DFT results

Sr3As4(010) on a RbSmO2(0001) substrate
functional: r²SCAN+rVV10 with HSE06 band edges
remark: 4f levels left out
valence offset (film less substrate): -0.45 eV
conduction offset (film less substrate): -4.21 eV

Sb2S3(100) on a V2Se9(110) substrate
functional: r²SCAN+rVV10 with HSE06 band edges
valence offset (film less substrate): -0.46 eV
conduction offset (film less substrate): -0.20 eV

BP(111)B on a SnS2(0001) substrate
functional: r²SCAN+rVV10 with HSE06 band edges
valence offset (film less substrate): 1.21 eV
conduction offset (film less substrate): 0.88 eV

monoclinic Al2O3(100) on a ZnGeAs2(100) substrate
functional: r²SCAN+rVV10 with HSE06 band edges
valence offset (film less substrate): -4.01 eV
conduction offset (film less substrate): 1.60 eV